According to transition-state theory on r²SCAN+rVV10, the reaction O-H* + SiI4 → O-SiI3* + HI (first ligand exchange) on α-cristobalite SiO2(101) with 4.9 single silanols per nm² (1.63 nm² cell) (remark: this method missed its lab check on barriers) has a common logarithm of the rate coefficient in s⁻¹ for reaction from the adsorbed state at T = 300 °C of 2.4 and a common logarithm of the rate coefficient in s⁻¹ for reaction from the adsorbed state at T = 400 °C of 3.8.